Crystal  Symmetry  Case  Method  Ionization potential [eV]
Ag2GeTe3  Cc  (11-1) surface, ending in Ag over Ag and Te, from the bulk band edges  r²SCAN+rVV10  5.12